Calculated properties

Si_C near the 4H-SiC(11-20)/SiO2 interface (on the 4H-SiC side, 3.8 Å from interface 1, site with 4 Si nearest neighbors) was studied in DFT-r2SCAN (remark: one site in one model; the same calculation in HSE06 missed its lab check), where its transition level above valence band of 4H-SiC (+1/0) equals 0.05 eV.